Simulation summary

According to DFT-LDA, an ultrathin sheet of Fe2PCl (P4mm, tetragonal) (2-layer) (remark: doubtful) has a cleavage energy of 0.44 J/m2.